compound, space group, system, theory, remark, result, experiment
chalcopyrite BeSiSb₂, I4̄2d, (114) slab, r²SCAN+rVV10, -, surface energy 0.97 J/m², -
zirconium vanadium boride ZrVB₄, Pbam, -, DFT-r2SCAN, the magnetic order is undecided, net magnetic moment 0.00 μB per atom, -
WRe3Fe4P4, Pmc21, "(110) surface, no spin", DFT-r2SCAN, -, surface energy 2.67 J/m², -
lithium niobate-type MgGeO₃, -, -, DFT-r2SCAN, -, formation energy -2.27 eV per atom, MgGeO3 (phase not stated): formation enthalpy = -1208.3 kJ/mol (298 K)
Th10Pt8Sn5, P4/mbm, -, DFT-r2SCAN, -, bulk modulus 95 GPa, -
radium phosphide Ra₂P, I4/mmm, -, r²SCAN+D4, -, net magnetic moment 0.00 μB per atom, -
MgCu₂GeSe₄, I4̄, -, DFT-r2SCAN, -, bulk modulus 63 GPa, -
indium gallium aluminum arsenide InGa₂Al₃As₆, P31m, -, DFT-r2SCAN, -, formation energy -0.52 eV per atom, -
intermetallic BaMg₂Ir₂, P4/nmm, -, r²SCAN+rVV10, -, net magnetic moment 0.00 μB per atom, -
calcium technetium oxide CaTc₂O₈, P3̄m1, -, DFT-HSE06, -, theoretical band gap 4.79 eV, -
intermetallic CoAl₃, P6₃/mmc, "(101̄2) slab, no spin", DFT-r2SCAN, -, work function 4.20 eV, -
RbLaO₄C, P6̄m2, interstitial O (Oᵢ), DFT-r2SCAN, in a cell of 21 atoms, binding energy of one added O atom 0.32 eV; volume that one added O atom takes up 3.5 Å³, -
GeSi₃HBr, P2₁/m, -, DFT-HSE06, -, theoretical least direct gap 1.86 eV; theoretical band gap with spin-orbit coupling 1.83 eV; density 2.60 g/cm³; energy above competing phases 42 meV/atom, -
LaAl4, Imma, -, DFT-r2SCAN, -, theoretical band gap 0.00 eV, -
sodium magnesium gallium telluride NaMg₂GaTe₄, Pmn2₁, (110) slab, r²SCAN+rVV10, -, surface energy 0.37 J/m², -
AlLiSi₂As₄, Pmn2₁, -, "derived from HSE06, and from the study of doping limits (r²SCAN, against HSE06's band edges)", -, span between the two doping limits 0.48 eV, -
W₂CuAc₂La₄O₁₃Cl₅, P1̄, -, r²SCAN+rVV10, -, density 7.15 g/cm³; energy above competing phases 38 meV/atom; cohesive energy 6.43 eV/atom, -
intermetallic TaRe, Pm3̄m, -, r²SCAN+rVV10, -, density 18.98 g/cm³; cohesive energy 8.68 eV/atom; states at Fermi level 0.207 per eV per atom, -
Ca2Pd9Hg, P4/mmm, -, DFT-r2SCAN, -, density 10.23 g/cm³; energy above competing phases 51 meV/atom; cohesive energy 3.85 eV/atom; states at Fermi level 0.87 per eV per atom, -
nickel cobalt silicide Ni₂CoSi, P4/mmm, -, DFT-r2SCAN, -, theoretical band gap 0.00 eV, -
GaMo3Te3, P-3, -, r²SCAN+rVV10, -, volume 24.1 Å³ per atom, -
strontium magnesium silicide Sr₃Mg₄Si₄, I4/mmm, -, DFT-r2SCAN, -, volume 24.3 Å³ per atom, -
TiP2, I4/mcm, slab: large, DFT-r2SCAN, -, adsorption energy of COOH by r2SCAN -1.21 eV, -
lithium lanthanum copper selenide LiLaCu₂Se₃, Pnma, -, HSE06+D3, -, theoretical least direct gap 1.80 eV; theoretical band gap with spin-orbit coupling 1.70 eV; density 6.39 g/cm³; energy above competing phases 71 meV/atom, -
AgPtF6, P-1, -, DFT-r2SCAN, -, mean surface energy of the equilibrium shape 0.25 J/m²; share of the equilibrium shape on its main form of face 36 %; flatness of the equilibrium shape 1.34; elongation of the equilibrium shape 1.16; sphericity of the equilibrium shape 0.82; formation energy of a 5 nm particle -1.442 eV per atom, -
Gd3RuO7, Cmcm, (101) surface, "HSE06, as a correction to r²SCAN+rVV10", the crystal distorts in a learned potential, ionisation energy by HSE06 6.95 eV; electron affinity by HSE06 at the most stable face 4.79 eV, -
tin oxide Sn₂O, Ibam, -, DFT-r2SCAN, -, density 6.90 g/cm³; energy above competing phases 292 meV/atom; cohesive energy 3.76 eV/atom; states at Fermi level 0.28 per eV per atom, -
hafnium silicide Hf₁₂Si₁₃, Pmmn, -, DFT-r2SCAN, -, volume 16.8 Å³ per atom, -
intermetallic LuTa₄Re₃Os₂, P4/mmm, -, DFT-r2SCAN, -, density 18.44 g/cm³; energy above competing phases 29 meV/atom; cohesive energy 7.97 eV/atom; states at Fermi level 0.21 per eV per atom, -
magnesium molybdenum oxide MgMoO₃, P1̄, -, r²SCAN+U, -, theoretical band gap 1.78 eV, -
lithium chromium oxide Li₂Cr₂O₇, P3̄, -, r²SCAN+rVV10, -, shear modulus 25 GPa; Young's modulus 66 GPa, -
Hf10TaNbSi20As4, P-1, (100) surface, the study of adsorption in HSE06+D4 (starting from r²SCAN's structures), -, adsorption energy of H by HSE06+D4 -0.53 eV; adsorption energy of OH by HSE06+D4 0.12 eV; adsorption energy of H less that of OH by HSE06+D4 -0.65 eV, -